DFT results

Ba3LaO4 (barium lanthanum oxide) in C2/m, (001) plane strained biaxially by -1.5%
functional: WC
density of states N(E) averaged over approximately E_F ± 0.2 eV: 0.204 states/eV per atom
strain energy per atom: 4.804 meV/atom
⟨σ_∥⟩ (tension positive): -2.772 GPa